Calculated properties

1. Pt3Fe4 (R3): PBEsol ΔH_f -0.10 eV per atom
2. intermetallic ZrAu4 (#87): HSE06 ΔH_f -0.44 eV per atom
3. intermetallic CrMnRh4Al2 (#123): PBEsol ΔH_f -0.57 eV per atom
4. intermetallic FeMnPt4Ni4 (#99): PBEsol (remark: not the ground state) ΔH_f -0.09 eV per atom